Simulation summary

Compound & Space group & Case & Functional & Result \\
\hline
ordered W0.375Mo0.625N & P3m1, No. 156 & +1% biaxial strain in the (0001) plane & optB88-vdW & computed band gap 0.00 eV \\
Li3SrAlTe4 & P-43m & -2% biaxial strain in the (001) plane & PBE & density 3.824 g/cm³; mean distance to the nearest neighbour 2.771 Å; shortest distance from Al to its first shell of neighbours 2.637 Å; longest distance from Al to its first shell of neighbours 2.637 Å; strain normal to the (001) plane 1.958 % \\